{"compound": "Si: the Si(001) surface with 1 Cl, 1 Ge and 3 H added, structure 33896d", "method": "PBEsol", "total energy change from the initial state [eV]": -0.54}